We ran DFT-HSE06 on a tetragonal ordered YTe0.5Se0.5(110) slab (P4mm) (14.5 Å film) and found that its near-Fermi-level density of states (DOS, window half-width ≈ 0.2 eV) is 0.412 states/eV per atom.

When a trigonal UV2O6(11-20) slab (P-31m) (4.9 Å film) is calculated with PBEsol+SOC (remark: doubtful), the near-Fermi-level density of states (DOS, window half-width ≈ 0.2 eV) is 0.689 states/eV per atom.

We ran DFT-r2SCAN on a tetragonal BaNiGa3(100) slab (I4mm) (6.6 Å film) and found that its near-Fermi-level density of states (DOS, window half-width ≈ 0.2 eV) is 0.686 states/eV per atom.

When the (100) surface of LaCuNiGe2 (P4/nmm) (6.3 Å film) is calculated with r2SCAN+rVV10, the near-Fermi-level density of states (DOS, window half-width ≈ 0.2 eV) is 0.698 states/eV per atom.

We ran DFT-PBEsol on a tetragonal WRhPt(110) slab (I4mm) (11.7 Å film) and found that its near-Fermi-level density of states (DOS, window half-width ≈ 0.2 eV) is 0.918 states/eV per atom.

When a rhombohedral Ir3Co4(11-20) slab (R-3m) (6.6 Å film) is calculated with DFT (LDA) (remark: doubtful), the near-Fermi-level density of states (DOS, window half-width ≈ 0.2 eV) is 1.518 states/eV per atom and the spin polarization near the Fermi level is -17.90 %.

When a hexagonal ZrRhAs(10-10) slab (P-62m) (22.9 Å film) is calculated with DFT-HSE06 (remark: doubtful: the cell's symmetry or starting geometry may have kept it from a lower structure), the near-Fermi-level density of states (DOS, window half-width ≈ 0.2 eV) is 0.341 states/eV per atom.

When the (010) surface of Nb5Mo (Cmmm) (13.7 Å film) is calculated with DFT-r2SCAN, the near-Fermi-level density of states (DOS, window half-width ≈ 0.2 eV) is 1.096 states/eV per atom.